{"compound": "orthorhombic In2AgSbTe2", "space_group": "Cmc21, #36", "system": "electrons", "method": "HSE06 + spin-orbit coupling", "thermopower S with 1e+18 carriers/cm³ at 300 K [uV/K]": -165, "thermopower S with 1e+19 carriers/cm³ at 300 K [uV/K]": -54}
{"compound": "orthorhombic ZnCaSrSbP", "space_group": "Cmc21, #36", "method": "HSE06 + spin-orbit coupling", "σa/τ (undoped, 300 K) [×10¹⁸ per Ω m s]": 2.6e-05, "σa/τ (undoped, 600 K) [×10¹⁸ per Ω m s]": 0.025, "σa/τ (undoped, 900 K) [×10¹⁸ per Ω m s]": 0.30, "intrinsic electrical conductivity in the b direction divided by the relaxation time at 300 K [×10¹⁸ per Ω m s]": 5.5e-06, "intrinsic electrical conductivity in the b direction divided by the relaxation time at 600 K [×10¹⁸ per Ω m s]": 0.0048, "intrinsic electrical conductivity in the b direction divided by the relaxation time at 900 K [×10¹⁸ per Ω m s]": 0.055}